Simulation summary

Calculations on indium vacancy with 3 incorporated hydrogen atoms near the interface of amorphous Al$_2$O$_3$ on amorphous In$_3$GaZn$_2$O$_8$ (a-In$_3$GaZn$_2$O$_8$ side of interface 1, d = 2.3 Å) with HSE06 (remark: one site in one model) yield a total spin magnetic moment (q = +4) of 0.00 μB.

With HSE06, we obtain for an N vacancy near the Si$_3$N$_4$/polar-GaN interfaces (3.3 Å into GaN from interface 2, N-polarity (000-1) face of GaN touching Si$_3$N$_4$, 4 bonds to Ga) (remark: one site in one model) a total spin magnetic moment (q = 0) of 1 μB, a minimum gallium–gallium separation across the vacancy in the 0 charge state of 2.97 angstrom and a maximum Hirshfeld spin moment on a single atom (Ga), charge state 0 of 0.28 μB.

Calculations on interstitial O near the interface of amorphous Al2O3 on amorphous InGaZnO4 (3.9 Å into the amorphous InGaZnO4 from interface 1, bonded to 1 Ga + 2 O at charge +2, bonded to 1 Ga + 2 In at charge -2) with HSE06 (remark: one site in one model) yield a total spin magnetic moment (q = -2) of 0.00 μB, a nearest-neighbor distance of the O atom, to In, charge state -2 of 1.998 angstrom and a q$_{IAO}$(O), charge state -2 of -0.82 e.

With HSE06, we obtain for a Si dangling bond (backed by three Si, a centre of the Pb family) with added H near the interface of SiO2 on Si0.75Ge0.25(110) strained to Si (0.8 Å into the Si0.75Ge0.25 from interface 2) (remark: one site in one model) a total spin magnetic moment (q = 0) of 0.00 μB.

With r²SCAN, we obtain for an excess In atom in a SiC:H dielectric with 42% H (charge state 0, averaged over cells) (remark: the glass is a bond-switching model) a total magnetic moment in the initial state of migration of 1 μB, a d$_{NN}$(In) in the initial state of migration of 2.28 angstrom and a deformation energy of the glass, initial site of the hop of 1.03 eV.

With HSE06, we obtain for a Si dangling bond (backed by three N) with Al in place of the Si near the interface of SiO2 on Si3N4 (2.0 Å into the amorphous Si3N4 from interface 1) (remark: one site in one model) a total spin magnetic moment (q = -1) of 1 μB, a nearest-neighbor distance of the Al atom, to N, charge state -1 of 1.84 angstrom, a q$_{IAO}$(Al), charge state -1 of 0.70 e and a maximum Hirshfeld spin moment on a single atom (Al), charge state -1 of 0.61 μB.

With r²SCAN, we obtain for an extra Ca atom in amorphous SiOₓ with x = 1.5 (charge 0, mean over cells' lowest sites) (remark: the glass is a bond-switching model; charge or spin leaves the guest in some cells) a N↑ − N↓ of 0 μB.

Calculations on a near-interfacial As DB backed by one Al and two Ga in the Al$_2$O$_3$/GaAs(001) heterostructure (As-terminated substrate) (in the GaAs layer, 1.0 Å from its lower arsenic-terminated (001) boundary with Al$_2$O$_3$ (interface 2)) with HSE06 (remark: one site in one model) yield a total spin magnetic moment (q = -1) of 0.00 μB, a nearest-neighbor distance of the As atom, to Ga, charge state -1 of 2.403 angstrom and a q$_{IAO}$(As), charge state -1 of -0.37 e.